When VCoNi$_{2}$ intermetallic [P4/mmm, No. 123] is calculated with r²SCAN (remark: doubtful: the cell and its end members may not have kept one structure), the E$_{mix}$ (ref. VCo$_{3}$ and VNi$_{3}$, both Pm-3m) is -18.92 meV per atom.